DFT results

When the (211) surface of Zr6Ru7Al16 (Fm-3m) is calculated with r²SCAN, the γ_surf is 2.06 J/m².
We ran G0W0@r2SCAN on the yttrium zinc sulfide Y2ZnS4 (Pnma) and found that its calculated difference between the direct and fundamental G0W0 band gaps without excitonic effects is 0.00 eV.
We ran Boltzmann equation in r2SCAN+rVV10 on tetragonal ZrOS (temperature: 300) and found that its average κ_lat (r2SCAN+vdW, 300 K) is 17.9 W/mK, its minimum over directions of the lattice thermal conductivity κl at 300 K from r2SCAN Boltzmann transport is 11.83 W/mK, its ratio of maximum to minimum directional lattice thermal conductivity at 300 K from the Boltzmann transport equation with the r2SCAN functional is 1.77, its ⟨Γ/ω⟩ (phonon BTE, r2SCAN, 300 K) is 0.85 % and its proportion of κL due to wave-like phonon tunnelling at 300 K (Boltzmann equation, r2SCAN) is 1.23 %.
We ran Boltzmann equation in r2SCAN+rVV10, with Pb's mass set to 118.7 on PbGeTe2 (Pm) (temperature: 300, mass of: Pb, mass: 118.7) and found that its share of κ_lat due to interband phonon tunnelling at 300 K (r2SCAN, Boltzmann equation, mass substitution on one element) is 4.93 %, its r2SCAN BTE 4ph share of heat-carrying phonon scattering at T = 300 K with mass substitution on one element is 12.1 %, its mean free path above which phonons carry half of the heat at 300 K (Boltzmann transport equation, r²SCAN, altered mass for one element) is 8.0 nm, its κL along a at 300 K (BTE, r2SCAN, one element's mass modified) is 1.77 W/mK, its phonon thermal conductivity along the b axis at T = 300 K from r²SCAN Boltzmann transport calculations with the mass of one atomic species modified is 2.51 W/mK and its r²SCAN Boltzmann transport lattice thermal conductivity κ_lat along c at 300 K with an artificial mass for one element is 1.43 W/mK.